Calculated properties

Task: estimate the RPBE//r2SCAN+rVV10 result for the reaction SiH3(nBu) → C4H11Si* + H* (by C-H scission; SiH3(nBu) = butylsilane) on bare (0001) face of ruthenium (1.01 nm² cell) (remark: not checked against measurements; other bonds change too).
Answer: reaction energy (from the separated reactants to the adsorbed products) -0.68 eV

Q: What does RPBE//rev-vdW-DF2 give for the reaction SiH3* → SiH2* + H* on Mo(111) (remark: not checked against measurements)?
A: The reaction energy (each species adsorbed separately) is -0.22 eV.

Task: estimate the optB88-vdW//rev-vdW-DF2 result for the reaction CHCHC* → CCHC* + H* on Rh(111) precovered with 2.0 CN per nm² (1.01 nm² cell) (remark: not checked against measurements).
Answer: reaction energy (each species adsorbed separately) 0.44 eV

Task: estimate the ωB97M-V//r2SCAN+rVV10 with a CCSD(T) cluster correction result for the reaction O-H* + Si(nBu)(OH)3 → O-Si(nBu)(OH)2* + H2O (Si(nBu)(OH)3 = butyltrihydroxysilane) on amorphous SiO2 with 4.1×10¹⁴ OH/cm² (1.45 nm² cell) (remark: not checked against measurements; one patch of a glass that a learned potential made; the slab has a lower form).
Answer: reaction energy (from the separated reactants to the adsorbed products) -1.48 eV, reaction energy (from the separated reactants to the separated products) -0.92 eV and desorption energy of the gaseous product 0.57 eV

Task: estimate the r2SCAN+rVV10//rev-vdW-DF2 result for the reaction CCCHCHO* → CHCHCC* + O* on Cu(111) (remark: not checked against measurements).
Answer: reaction energy (each species adsorbed separately) 0.67 eV